Computed values

compound; symmetry; case; method; density of states within about 0.4 eV of the Fermi energy [states/eV per atom]
BaSr3Zn2; P4mm; Zr substituting for Sr (13-fold site), 1 in 12; r2SCAN+SOC; 0.816
Pt2SSnTe5; Cm, #8; -; MS1; 0.290